First-principles data

When 4H-SiC, doped with 10^20.7 cm⁻³ Al, grown at 1700 °C with anion share 1 is calculated with VASP (PBEsol), the log10 of the free hole concentration p in cm⁻³ is 20.70, the EA − EV is 0.160 eV, the log₁₀(compensating charge density/cm⁻³) is 17.75 and the supersaturation (μ − μ_sat) is 0.399 eV.